Computed values

With LAK ΔSCF on r²SCAN geometries, we obtain for a metal with a share of the trapped electrons at interstitial H (charge -1; with two electrons trapped on metals) in low-density amorphous InGaZnO<sub>4</sub> (5.53 g/cm³) (remark: not checked against measurements; a learned potential made the glass; without the cell's charged background, about 0.2 eV higher per unit of positive charge; some sites may ionize in a larger cell; some sites aren't minima in HSE06; most sites include a lasting rearrangement of the glass; most sites are probably less stable than at charge +1) an avg. ΔBE(In 3d) (38 In sites, vs. mean In BE of the defect-free film) of -0.33 eV, a lowest In 3d chemical shift from the mean indium binding energy in the defect-free film (38 sites where the atom is indium) of -0.86 eV, an E<sub>b</sub>(In 3d, highest of 38 In sites) − E<sub>b</sub>(In 3d, defect-free film mean) of 0.42 eV, a mean In 3d core-level binding-energy shift over the 10 sites bonded to 3 O (relative to the In mean in the defect-free film) of -0.32 eV, a mean In 3d core-level binding-energy shift over the 22 sites bonded to 4 O (relative to the In mean in the defect-free film) of -0.35 eV and a mean In 3d core-level binding-energy shift over the 5 sites bonded to 5 O (relative to the In mean in the defect-free film) of -0.29 eV.
With HSE06 ΔSCF on r²SCAN geometries, we obtain for an In atom (with a share of the trapped electrons; neighbours O at 2.13, 2.18, 2.22 and 2.25 Å; nearest metal Ga at 2.86 Å; 1.76 Å from the defect) at an O vacancy (charge 0; the missing O was bonded to 1 In, 1 Ga and 1 Zn; nearest metals Ga at 1.4 Å, In at 1.8 Å, Zn at 2.4 Å, Zn at 3.2 Å and Zn at 3.3 Å) in amorphous In-Ga-Zn-O (In:Ga:Zn = 1:1:2) (remark: not checked against measurements; a learned potential made the glass) an In 3d chemical shift in binding energy, referenced to the average of all In sites in the defect-free film of -0.15 eV.
Calculations on an In atom (with a share of the trapped electrons; neighbours O at 2.09, 2.14, 2.26 and 2.62 Å; nearest metal Ga at 2.63 Å; 2.09 Å from the defect) at an O vacancy holding one H (charge -1; as H on metal; the missing O was bonded to 2 In, 1 Ga and 1 Zn; nearest metals In at 2.1 Å, Zn at 2.1 Å, Ga at 2.1 Å, In at 2.2 Å and Zn at 3.3 Å) in amorphous In-Ga-Zn-O (In:Ga:Zn = 2:1:3) with r²SCAN ΔSCF (remark: not checked against measurements; a learned potential made the glass; metals trap two of the electrons, and in HSE06 such forms are almost never as stable as charge +1; includes a lasting rearrangement of the glass; without the cell's charged background, about 0.2 eV higher per unit of positive charge) yield an In 3d chemical shift in binding energy, referenced to the average of all In sites in the defect-free film of 0.09 eV.
With LAK ΔSCF on r²SCAN geometries, we obtain for an In atom (neighbours O at 2.05, 2.07, 2.11 and 2.31 Å; H at 1.88 Å; nearest metal Ga at 3.12 Å; 1.88 Å from the defect) at an O vacancy holding one H (charge +1; as H on metal; the missing O was bonded to 4 In; nearest metals In at 2.0 Å, In at 2.3 Å, In at 2.5 Å, In at 2.7 Å and In at 3.6 Å) in amorphous In-Ga-Zn oxide (In:Ga:Zn = 2:1:1) (remark: not checked against measurements; a learned potential made the glass; without the cell's charged background, about 0.2 eV higher per unit of positive charge) an In 3d chemical shift in binding energy, referenced to the average of all In sites in the defect-free film of 0.13 eV.